Computed values

compound  symmetry  method  remark  result
Ca3GaN  Pm-3m  r²SCAN  -  formation energy -0.71 eV/atom
Cs2TlIrCl6  Fm-3m, cubic  r²SCAN  -  electron effective mass 0.44 m_e
Ga4NP3  P3m1, trigonal  GGA-PBEsol  without LO-TO splitting  highest zone-center phonon 578 cm-1
PtAlF6  C2/m, monoclinic  r2SCAN+rVV10  -  formation energy -2.43 eV/atom